Computed values

## potassium ruthenium bromide KRuBr$_5$ (space group P-1)
r2SCAN+rVV10 shifted to the HSE06 gap results
n$_∞$: 2.58
optical dielectric constant: 6.66
index of refraction n for 589 nm light: 3.47
long-wavelength birefringence: 0.235
Δn(589 nm): 0.948
lowest photon energy with direct absorption coefficient α$_{dir}$ ≥ 1 μm⁻¹: 1.27 eV

## yttrium cobalt aluminum sulfide Y$_3$CoAlS$_7$ (space group P6$_3$)
r2SCAN shifted to the HSE06 gap results
n$_∞$: 2.40
index of refraction n for 589 nm light: 2.52
long-wavelength birefringence: 0.084
Δn(589 nm): 0.157
lowest photon energy with direct absorption coefficient α$_{dir}$ ≥ 1 μm⁻¹: 2.57 eV

## lithium hafnium vanadium selenide Li$_3$HfV$_2$Se$_6$ (space group C2/m)
r2SCAN shifted to the HSE06 gap results
n$_∞$: 2.90
index of refraction n for 589 nm light: 2.83
long-wavelength birefringence: 0.686
Δn(589 nm): 0.495
lowest photon energy with direct absorption coefficient α$_{dir}$ ≥ 1 μm⁻¹: 1.21 eV

## K2Ce2HfS6 (space group C2/m)
r2SCAN+rVV10 shifted to the HSE06 gap results
n$_∞$: 2.05
optical dielectric constant: 4.22
index of refraction n for 589 nm light: 2.12
long-wavelength birefringence: 0.155
Δn(589 nm): 0.185
V-number: 18

## sodium vanadium oxide NaV$_4$O$_{10}$ (space group P-1)
r2SCAN+U shifted to the HSE06 gap results
n$_∞$: 2.21
optical dielectric constant: 4.91
index of refraction n for 589 nm light: 1.84
long-wavelength birefringence: 0.144
Δn(589 nm): 1.667
lowest photon energy with direct absorption coefficient α$_{dir}$ ≥ 1 μm⁻¹: 1.85 eV

## rubidium copper bromide Rb$_2$Cu$_3$Br$_8$ (space group P-1)
r2SCAN+rVV10 shifted to the HSE06 gap results
n$_∞$: 2.01
optical dielectric constant: 4.07
index of refraction n for 589 nm light: 2.47
long-wavelength birefringence: 0.298
Δn(589 nm): 0.677
lowest photon energy with direct absorption coefficient α$_{dir}$ ≥ 1 μm⁻¹: 2.09 eV

## CsCl2 (space group I4/mmm)
r2SCAN+rVV10 shifted to the HSE06 gap results
n$_∞$: 1.87
index of refraction n for 589 nm light: 2.01
V-number: 6.2

## cesium bromide Cs$_6$Br$_5$ (space group C2/m)
r2SCAN+rVV10 shifted to the HSE06 gap results
n$_∞$: 1.95
optical dielectric constant: 3.80
index of refraction n for 589 nm light: 1.26
long-wavelength birefringence: 0.043
Δn(589 nm): 0.169
lowest photon energy with direct absorption coefficient α$_{dir}$ ≥ 1 μm⁻¹: 0.80 eV

## MgRhAsO6 (space group P-31c)
r2SCAN shifted to the HSE06 gap results
n$_∞$: 3.73
optical dielectric constant: 14.5
index of refraction n for 589 nm light: 1.61
long-wavelength birefringence: 1.604
Δn(589 nm): 1.369
lowest photon energy with direct absorption coefficient α$_{dir}$ ≥ 1 μm⁻¹: 1.07 eV

## barium cobalt fluoride BaCoF$_4$ (space group I4/mcm)
r2SCAN+U shifted to the HSE06 gap results
n$_∞$: 1.51
optical dielectric constant: 2.29
index of refraction n for 589 nm light: 1.52
long-wavelength birefringence: 0.015
Δn(589 nm): 0.016
V-number: 70

## PaNpO4 (space group R-3m)
r2SCAN shifted to the HSE06 gap results
n$_∞$: 2.68
optical dielectric constant: 7.23
index of refraction n for 589 nm light: 2.79
long-wavelength birefringence: 0.408
Δn(589 nm): 1.230
lowest photon energy with direct absorption coefficient α$_{dir}$ ≥ 1 μm⁻¹: 1.46 eV

## Fe2OsCl8 (space group P-1)
r2SCAN+U+rVV10 shifted to the HSE06 gap results
n$_∞$: 2.18
optical dielectric constant: 4.79
index of refraction n for 589 nm light: 2.09
long-wavelength birefringence: 0.381
Δn(589 nm): 0.278
lowest photon energy with direct absorption coefficient α$_{dir}$ ≥ 1 μm⁻¹: 1.32 eV